Compound  Space group  Case  Functional  Remark  Result
BaSr3Ca4Sn4  Pm  -  HSE06  -  calculated energy band gap 0.7 eV
Ba2Ta2O7  C2/m  -  r²SCAN  -  E_f -3.2 eV atom⁻¹
CsSnH2Br  Cm, no. 8  -  HSE06  -  CBM effective mass 0.50 m0
BaAsF  Cmcm  -1% biaxial strain in the (001) plane  PET-MAD-S 1.6 (machine-learned potential)  -  E(ε) − E(0) 1.455 meV per atom; mean in-plane stress (negative in compression) -1.007 GPa
Ba2PI  P-3m1, no. 164  -  HSE03  -  calculated energy band gap 1.9 eV
Na2CaPbCl6  R3, no. 146  -  PET-OMat-S (machine-learned potential)  -  bulk modulus K 23 GPa
Be2Al2Si2P5N  P1, no. 1  uniaxial [100] strain of -3.6%  r²SCAN  doubtful  direction-averaged optical dielectric constant 8.676; n_∞ (orientational average) 2.946
TiTe4  P4/mcc, no. 124  -  r²SCAN  -  bulk modulus K 30 GPa
Ca3Zn2Ga  P4/mmm, no. 123  (100) in-plane biaxial strain of +0.5%  HSE06  -  lowest Γ-point phonon frequency excluding acoustic modes (imaginary reported as negative) 79.69 cm-1
Hf2ZrMoC4  Pmmm, no. 47  constrained to the Ti2ZrMoC4 lattice  PBEsol+DMFT  -  maximum long-time d-shell magnetic moment in the paramagnetic phase 0.113 Bohr magnetons; max. instantaneous d moment 1.720 Bohr magnetons; mass enhancement m*/m 1.037
Sr2Mo4SiGe3C2  I4mm, no. 107  -  r²SCAN  -  volumetric mass density 6.727 g/cm³; average nearest-neighbor distance ⟨d_NN⟩ 2.384 Å; a 5.965 Å; lattice parameter c 11.50 Å; mean interatomic distance between silicon and its 5 nearest neighbouring atoms 2.584 Å; mean interatomic distance between germanium and its 5 nearest neighbouring atoms 2.642 Å
ordered Sn0.25Si0.125Ge0.625  Cm, no. 8  -  PET-OMat-S (machine-learned potential)  -  E_f 0.0 eV atom⁻¹